DFT results

- gallium nitride, point defect W_Ga, charge +2, spin 1/2, about Cs symmetry, nucleus: N with 1 W at 1.93 Å and 3 Ga at 2.01 to 2.03 Å, 1.93 Å from the atom with the most spin: r2SCAN on HSE06 geometries (remark: in a test radical the isotropic part was over 25% off the all-electron value) ¹⁴N isotropic hyperfine coupling constant -0.08 MHz, dipolar hyperfine coupling T of ¹⁴N (A∥ = A_iso + 2T) 2.13 MHz
- 3-atom bismuth nucleus on the surface of monolayer WS2, most stable isomer not lying flat on the surface: r2SCAN+rVV10 minimum intra-cluster Bi-Bi bond length 2.87 Å, shortest bond length to surface S 3.61 Å, total Bader charge of the cluster 0.12 e, total Hirshfeld spin moment of the cluster 1.0 Bohr magnetons, adhesion energy from a single-point free-cluster reference at the supported geometry (positive if bound) 0.48 eV
- the reaction CH3CH2OH* → CH2CH2OH* + H* on Ir(111) precovered with 1.9 (EtCp) per nm², 1.61 nm² cell: r2SCAN+rVV10//rev-vdW-DF2 (remark: the same calculation in rev-vdW-DF2 missed its lab check on clean surfaces' barriers; it binds differently on the clean surface; the clean surface's cell may differ in width) change in transition-state energy from the clean surface, with both energies relative to the gas 0.42 eV
- an O vacancy with added H near the interface of HfO2 on Si(001), 2.7 Å into the amorphous HfO2 from interface 1, the upper (001) face of Si against HfO2: HISS (remark: one site in one model; a nearby site is lower; a lower state of another sort isn't counted; not checked against measurements) binding energy Eb referenced to an isolated H atom, positive for a bound state, with the defect charge unchanged at +1 3.67 eV